Formula, Symmetry, Case, Method, Work function [eV]
In2 Pd1 Zr1, -, "(001) surface slab, ≈10-Å-thick layer with the outermost In substituted by Ga, indices in the ordered crystal's lattice basis", r2SCAN meta-GGA, 4.27
tetragonal Ag1 Y5, "P4/mmm, no. 123", "(101) slab, t_film = 13.6 Å", r2SCAN meta-GGA, 3.01